Computed values

We ran r²SCAN on PdCo3Sc4 (P4/mmm, no. 123) and found that its elastic stiffness constant C11 is 184 GPa, its elastic stiffness constant C12 is 64.5 GPa, its elastic stiffness constant C13 is 61.4 GPa, its elastic stiffness constant C33 is 191 GPa, its elastic stiffness constant C44 is 59.2 GPa and its elastic stiffness constant C66 is 65.3 GPa.

When Bi2Ba2Si4O13 (C2/c, no. 15) is calculated with r²SCAN, the effective mass of holes in the a direction is 2.9 m₀ and the effective hole mass parallel to b is 2.9 m₀.

When IrSbS4 (C2/m) is calculated with r2SCAN+SOC, the spin-orbit-induced spin splitting in the valence band is 0.00 meV, the valence-band spin-splitting coefficient α is 0.00 eV Å, the conduction-band spin splitting is 0.00 meV and the CB spin-splitting coefficient α is 0.00 eV Å.

We ran r²SCAN on ScNi4Sn (F-43m) (remark: metallic, and in good metals electrons carry most of the heat) and found that its Wiedemann–Franz electronic thermal conductivity at 300 K is 14 W/(m·K), its bulk/shear modulus ratio is 2.54, its longitudinal acoustic velocity is 5.55 km/s, its transverse sound velocity is 2.82 km/s, its average speed of sound is 3.16 km/s, its Debye temp. is 397 K and its glass limit of κ_lat is 1.1 W/(m·K).

We ran r2SCAN shifted to the HSE06 gap on YAgW2O8 (P-1) and found that its lowest photon energy with direct absorption coefficient α_dir ≥ 1 μm⁻¹ is 3.37 eV, its calculated absorption onset relative to the band gap is 0.37 eV, its lowest photon energy with direct absorption coefficient α_dir ≥ 10 μm⁻¹ is 3.86 eV, its direct optical absorption coefficient α at λ = 589 nm is 0.00 per μm and its ideal solar cell efficiency for a 0.5 μm thick absorber with direct absorption only is 1.6 %.

We ran r²SCAN on NiNb3Si3 (C2/m, no. 12) and found that its shortest Ni–Si distance is 2.20 angstrom, its Si–Si nearest-neighbor distance is 2.37 angstrom and its shortest Nb–Si distance is 2.60 angstrom.

When Nb2InO6 (C2/m, no. 12) is calculated with r²SCAN, the G-modulus is 51.2 GPa, the elastic modulus (E) is 128 GPa, the ν is 0.25, the D_calc is 5.41 g/cm^3, the bulk modulus of elasticity is 77.6 GPa and the Ranganathan–Ostoja-Starzewski anisotropy index is 1.0.

We ran r²SCAN on Nb2VMo3 (P4/mmm) and found that its average partial charge on niobium by Bader partitioning is 0.55 e, its average partial charge on vanadium by Bader partitioning is 0.66 e and its average partial charge on molybdenum by Bader partitioning is -0.59 e.